- FeNi$_{4}$Pd$_{2}$Pt (space group Pmmm, No. 47), neutral antisite Fe on the Ni sublattice (Fe$_\text{Ni}$) (next to 4 Ni, 4 Pd and 4 Pt), 32-atom supercell, elemental reference states: PET-OMat-S (machine-learned potential) E$_{form}$ -0.3 eV
- Nb2CoIrPb2 (space group P-4m2): SevenNet-0 (machine-learned potential) atomic volume 20 A^3/atom
- As$_{2}$Ni$_{4}$Sb$_{2}$Zr$_{3}$ (space group I$\bar{4}$2m, No. 121): PBEsol hole effective mass (harmonic mean over directions) 2.188 m0
- AuGaTe2 (space group I-42d): LDA bulk modulus B$_{0}$ 61 GPa
- At2Br, I substituting for Br in a sheet, 1 in 12: MS1 computed largest spacing between adjacent energy levels near the Fermi level 1.365 eV, computed occupied-unoccupied gap 1.365 eV
- Co$_{2}$MnPt$_{5}$ (space group Fmm2, No. 42): PBEsol atomic volume 14 A^3/atom
- Al$_{6}$CuRu$_{3}$ (space group Amm2, No. 38), neutral antisite Al on the Ru sublattice (Al$_\text{Ru}$) (next to 9 Al, 4 Cu and 1 Ru), 30-site supercell: HSEsol N(E) within ~0.4 eV of E$_{F}$ 0.198 states/eV per atom
- Ba$_{4}$S$_{3}$Si$_{2}$Te$_{5}$ (space group P1, No. 1): PBEsol ΔH$_{f}$ -1.3 eV/atom
- Zr2Mo3Ge4 (space group P21/c), (100) surface, 12.8 Å film: r2SCAN computed band-gap energy 0.0 eV
- BeHg3Te2S2 (space group Cmm2): HSE12s computed band-gap energy 0.8 eV
- Se$_{4}$Ti$_{5}$ (space group I4/m, No. 87), Se-site P (P$_\text{Se}$), 1 of 12 replaced: PBEsol N(E) within ~0.4 eV of E$_{F}$ 0.776 states/eV per atom
- CoSiTa$_{4}$ (space group I422, No. 97), (100) surface, 6.1 Å thick film: HISS+SOC computed band-gap energy 0.0 eV
- linzhiite (FeSi$_{2}$), Si-site Bi (Bi$_\text{Si}$), 1 of 16 replaced: OFR2 N(E) within ~0.4 eV of E$_{F}$ 0.337 states/eV per atom, electron spin polarization in an energy window around E$_{F}$ 34.99 %, total magnetization of the cell 2.683 Bohr magnetons, largest single-site spin moment (m$_{max}$) 0.748 Bohr magnetons
- Ba$_{3}$Ge$_{2}$Zn$_{4}$ (space group C2/m, No. 12), (010) surface, 6.6 Å thick film: r2SCAN average distance from each atom to its closest neighbor 2.759 Å, vertical distance between the film's topmost and bottommost nuclei 4.949 Å, minimum distance between any two atoms 2.418 Å
- C$_{2}$HfNTi$_{2}$ (space group I4mm, No. 107), (110) surface, 8.8 Å thick film: SevenNet-l3i5 (machine-learned potential) specific surface energy 1.5 J/m²
- HgS$_{2}$Zn (space group P$\bar{4}$m2, No. 115), S-site Cl (Cl$_\text{S}$), 1 of 16 replaced: r2SCAN+rVV10 substitution energy 0.5 eV
- Au$_{2}$BaSn (space group R$\bar{3}$m, No. 166): MACE-MPA-0 (machine-learned potential) bulk modulus B$_{0}$ 39 GPa
- Al$_{5}$GaP$_{6}$ (space group P31m, No. 157), P-site Si (Si$_\text{P}$) (site 2 of 3), 1 of 18 replaced: HSE06 (remark: doubtful: it includes the strain energy of another functional's geometry) substitution energy 3.2 eV
- Se$_{2}$Te (space group R$\bar{3}$m, No. 166): HSE06+D3 computed min. direct gap 0.531 eV
- Al$_{5}$CuHf (space group P4/mmm, No. 123), Cu-site Zn (Zn$_\text{Cu}$), 1 of 4 replaced: r2SCAN unit cell dimension a 4.179 Å, length of lattice vector c 6.671 Å, average distance from the dopant site to its 8 nearest neighbors 2.534 Å, volume change per atom 1.431 %
- AgBiYb (space group P6$_{3}$mc, No. 186), (10$\bar{1}$0) surface, 8.3 Å thick film: PBEsol computed band-gap energy 0.0 eV
- Se$_{8}$Sn$_{2}$TiZr (space group P3m1, No. 156), neutral Se vacancy (V$_\text{Se}$) (site 8 of 8), 48-site supercell: BEEF-vdW (remark: doubtful: the moment doesn't fit the electron count, so bands are partly filled on this k-mesh) total magnetization of the cell 1.339 Bohr magnetons, largest single-site spin moment (m$_{max}$) 0.200 Bohr magnetons
- Mn$_{2}$NbZr (space group Fm$\bar{3}$m, No. 225), Nb-site W (W$_\text{Nb}$), 1 of 8 replaced: PBEsol+DMFT largest paramagnetic-state d-shell local moment at long times 0.366 Bohr magnetons, largest equal-time local magnetic moment of any d shell 1.932 Bohr magnetons
- Ca$_{2}$Nb$_{3}$O$_{8}$ (space group C2/m, No. 12), Nb-site Ta (Ta$_\text{Nb}$) (site 2 of 2), 1 of 6 replaced: MACE-MPA-0 (machine-learned potential) substitution energy -0.7 eV
- AgRuSn$_{4}$ (space group Fmmm, No. 69): r2SCAN unit cell dimension a 9.462 Å, length of lattice vector b 9.462 Å, length of lattice vector c 11.47 Å
- Cd$_{2}$PoS (space group I$\bar{4}$2d, No. 122), (110) surface, 6.7 Å thick film: HSEsol computed min. direct gap 1.906 eV
- XA-type CoFe$_{2}$Si, (110) surface, 5.9 Å thick film: r2SCAN N(E) within ~0.2 eV of E$_{F}$ 0.600 states/eV per atom, electron spin polarization in an energy window around E$_{F}$ -40.74 %, largest single-site spin moment (m$_{max}$) 2.998 Bohr magnetons
- CaCuGa$_{2}$Pd (space group I$\bar{4}$m2, No. 119), (100) surface, 8.5 Å thick film: r2SCAN-L (remark: doubtful) N(E) within ~0.2 eV of E$_{F}$ 0.459 states/eV per atom
- Co$_{2}$Ni$_{5}$Pt$_{2}$ (space group C2/m, No. 12), (100) surface, 10.2 Å thick film: PBEsol+DMFT largest paramagnetic-state d-shell local moment at long times 1.817 Bohr magnetons, largest equal-time local magnetic moment of any d shell 1.964 Bohr magnetons
- AsTa (space group I4$_{1}$md, No. 109), Ta-site Hf (Hf$_\text{Ta}$), 1 of 18 replaced: r2SCAN (remark: doubtful) substitution energy -0.8 eV
- GeO$_{4}$Zr (space group P2$_{1}$/c, No. 14), (010) surface, 7.0 Å thick film: LDA computed min. direct gap 2.558 eV
- Ag$_{3}$CoZn$_{4}$ (space group P4/mmm, No. 123), (110) surface, 8.0 Å thick film: PBEsol specific surface energy 1.4 J/m²